DFT results

Q: What does DFT-PBEsol give for a neutral Li interstitial in GeS2O8 (C2/m) (33-atom cell, from the pure elements) (remark: doubtful: it includes the strain energy of another functional's geometry)?
A: The formation energy E_f is -2.74 eV.

Task: estimate the DD-r2SCANH result for a Lu substitutional on Ca in CaHfSiO₅ (C2/c) (25% Lu) (remark: doubtful).
Answer: net spin magnetization integrated over the cell 0.250 Bohr magnetons and largest atomic spin magnetic moment 0.067 Bohr magnetons

Q: What does rVV10 give for a neutral missing C atom (site 1 of 2) in C₃N (Cmmm) (32-atom cell, C-rich)?
A: The formation energy E_f is 7.81 eV.

Task: estimate the MVS result for Cs2ThI6 (Fm-3m) (remark: doubtful).
Answer: direction-averaged hole mass m_h (harmonic mean) 1.182 m0